DFT results

## hydroxylated MgO(111) carrying 13.1 bridging OH per square nanometre, with adsorbed CO, intact molecule, surface coverage 1.09 nm^-2
r²SCAN+rVV10 results
sum of the net atomic Bader charges over the adsorbate: -0.01 e
vacuum level shift ΔE_vac due to adsorption: 0.04 eV

## MgZnSe2 [P-4m2], As on Mg's site, an ordered alloy
HSE06 results
zero-phonon line energy E_ZPL for capture of a hole by the defect with charge 0: 1.99 eV
lattice relaxation energy for hole capture by the 0 charge state: 0.99 eV
average phonon energy ⟨ħω⟩ for hole trapping at a defect of charge 0: 16 meV
HR factor S, lower limit (h⁺ capture, charge state 0): 63.0
classical hole capture barrier (q = 0): 0.25 eV
luminescence band maximum for radiative capture of a hole by the defect with charge 0: 1.00 eV

## CH3CH(CH3)OH* → CH3CH(CH3)O* + H* on Ir(111) at a MeCp precoverage of 1.9 nm⁻², cell cross-section 1.61 nm^2
optB88-vdW//rev-vdW-DF2 results
remark: the same calculation in rev-vdW-DF2 missed its lab check on clean surfaces' barriers; any barrier to entering the layer is left out
transition-state energy relative to the gas-phase reactant: -0.14 eV

## OH-terminated α-cristobalite SiO2(101) with 4.9 single Si-OH groups per nm², gain peak (mostly the symmetric C-H stretch of CH3 bonded to N) in the infrared difference spectrum (after less before, reacting groups only, field normal to the surface, 20 cm-1 line width) of the step La-O-H* + Hf(NMe2)4 → La-O-Hf(NMe2)3* + HNMe2 (earlier: LaCp3 binds at O-H and loses Cp as CpH, then H2O replaces the grafted group's Cp with OH, releasing CpH (twice)), supercell cross-section 1.6 nm²
r²SCAN+rVV10 results
remark: not checked against measurements; other bonds also changed, which the equation doesn't show; the product may have lower forms
IR intensity increase ΔI per cell, as one line of the same peak height: 72 km/mol